Formula & Space group & Method & Calculated band gap [eV] & experimental value \\
\hline
cubic KRuO$_3$ & Pm$\bar{3}$m & HSE06 hybrid DFT & 1.4 & - \\
rhombohedral MgSb$_2$S$_4$ & R$\bar{3}$m & r2SCAN+rVV10 & 1.1 & - \\
trigonal LiInSeS & P3m1 & r2SCAN meta-GGA & 1.8 & - \\
CoNiBe2 & Fm-3m & r2SCAN+rVV10 & 0.0 & - \\
hexagonal ZnMn$_3$O$_7$ & P6$_3$ & HSE06 hybrid DFT & 3.3 & - \\
monoclinic Na$_2$AgAuO$_4$ & P2/m & HSE06 hybrid DFT & 2.2 & - \\
trigonal Ca$_2$Mg(CO$_3$)$_3$ & P$\bar{3}$c1 & r2SCAN meta-GGA & 5.6 & - \\
rhombohedral Fe$_6$WO$_{12}$ & R$\bar{3}$ & r2SCAN meta-GGA & 1.4 & - \\
tetragonal BeGa$_2$GeN$_4$ & P$\bar{4}$2m & HSE06 hybrid DFT & 3.8 & - \\
Sn17Ge2 & P1 & HSEsol & 0.2 & - \\
Y3NbO7 & C2221 & HSE06 hybrid DFT & 4.5 & - \\
La3Cu3Sb4 & I-43d & HSE06 hybrid DFT & 0.5 & - \\
orthorhombic SrPtH$_4$ & Immm & DD-RSH-CAM with spin-orbit coupling & 2.8 & - \\
rhombohedral Tl$_6$TeO$_{12}$ & R$\bar{3}$ & r2SCAN meta-GGA & 0.1 & - \\
monoclinic BiTaO$_4$ & C2/c & r2SCANh & 4.2 & BiTaO4 (phase not stated): band gap = 2.7 eV \\
LiBiSe2 & R-3m & HSE06 hybrid DFT & 1.6 & - \\
α-GeTe & R3m & HSE06 with spin-orbit coupling & 0.6 & optical gap = 0.5 eV \\
La2MgTiO6 & P21/c & r2SCAN meta-GGA & 3.7 & - \\
Ag2SiO3 & Pca21 & HSE06 hybrid DFT & 2.0 & - \\
KNaLiP7 & P-1 & r2SCAN meta-GGA & 2.3 & - \\
rhombohedral In$_3$Se$_4$ & R$\bar{3}$m & r2SCAN meta-GGA & 0.0 & In3Se4 (phase not stated): optical gap = 0.55 eV (approximate, self-doped n-type) \\
tetragonal CoNi$_3$Si$_8$ & I4/mmm & r2SCAN meta-GGA & 0.0 & - \\
triclinic In$_2$B$_3$Se$_3$ & P$\bar{1}$ & r2SCAN meta-GGA & 1.5 & - \\
monoclinic Cu$_3$In$_2$AlO$_6$ & C2/m & DD-RSH-CAM with spin-orbit coupling & 2.9 & - \\
YMgScS4 & Imma & HSE06 hybrid DFT & 2.7 & - \\
monoclinic TlI$_2$ & P2$_1$/c & DD-r2SCANH with spin-orbit coupling & 1.9 & - \\
trigonal Cs$_2$Sr$_2$SbAsO$_6$ & P$\bar{3}$ & r2SCAN meta-GGA & 3.4 & - \\
tetragonal LiBe$_2$InTe$_4$ & I$\bar{4}$ & HSE06 hybrid DFT & 2.0 & - \\
RaSc2O4 & Pnma & r2SCAN meta-GGA & 3.6 & - \\
TaMo2S6 & P63/mcm & r2SCAN meta-GGA & 0.0 & - \\
chalcopyrite LiInTe$_2$ & - & HSE06 hybrid DFT & 2.3 & band gap = 1.5 eV (tetragonal, direct) \\
monoclinic TlGa$_3$Al$_4$I$_{16}$ & P2 & HSE06 hybrid DFT & 3.9 & - \\